First-principles data

When an In atom (bonded to 5 O; 3.92 Å from the defect) at an O vacancy (charge 0; the missing O was bonded to 2 In, 1 Ga and 1 Zn; nearest metals Zn at 1.8 Å, Ga at 1.9 Å, In at 2.6 Å, In at 2.6 Å and Ga at 3.3 Å) in amorphous InGaZnO4 of low density (4.75 g/cm³) is calculated with r2SCAN meta-GGA (remark: not checked against measurements; a learned potential made the glass; with the core hole its sign may differ), the initial-state In 1s binding-energy shift (relative to its element's mean in the defect-free film) is 0.21 eV and the initial-state In 1s binding-energy shift (relative to the same atom without the defect) is 0.05 eV.
We ran r2SCAN meta-GGA on an In atom (bonded to 6 O; 2.80 Å from the defect) at interstitial H (charge +1; as a hydroxyl; nearest metals In at 2.5 Å, In at 2.7 Å, In at 2.8 Å, In at 2.8 Å and In at 2.9 Å) in amorphous indium-zinc oxide (5:1 In:Zn) (remark: not checked against measurements; a learned potential made the glass; without the cell's charged background, about 0.2 eV higher per unit of positive charge; with the core hole its sign may differ) and found that its initial-state In 1s binding-energy shift (relative to its element's mean in the defect-free film) is -0.24 eV and its initial-state In 1s binding-energy shift (relative to the same atom without the defect) is 0.12 eV.